First-principles data

Within DFT-PBEsol, the jump of one host Pt atom into a neighboring Pt vacancy in tetragonal Pt2Si (No. 139) (jump vector (0, 0, -0.5) in fractional coordinates, jump length 2.98 Å) (remark: not checked against measurements; the jump passes through an intermediate minimum) is found to have a migration energy E_m of 1.82 eV.
The jump of one solute Re atom into a neighboring Ag vacancy in cubic Ag (No. 225) (jump vector (0, 0.5, 0.5) in fractional coordinates, jump length 2.9 Å) was studied in DFT-PBEsol (remark: not checked against measurements; sensitive to the k-points; not relaxed in its magnetic state), where its migration energy E_m equals 1.17 eV.
Within RPBE, the jump of one solute Rh atom into a neighboring Cu vacancy in cubic Cu (No. 225) (jump vector (0, 0.5, 0.5) in fractional coordinates, jump length 2.53 Å) (remark: not checked against measurements) is found to have a migration energy E_m of 1.01 eV.
The jump of one solute Pt atom into a neighboring Ir vacancy in cubic Ir (No. 225) (jump vector (0, 0.5, 0.5) in fractional coordinates, jump length 2.72 Å) was studied in DFT (r2SCAN) (remark: not checked against measurements), where its migration energy E_m equals 1.95 eV.